Ag2InAsS4 (C2) by M06-SX (remark: doubtful: the cells may differ in a second way, such as a distortion that only some of them made, so their differences needn't come from the stated change) => theoretical energy band gap 2.0 eV
Sn3S2Te (Immm, No. 71) by TPSS => theoretical energy band gap 0.0 eV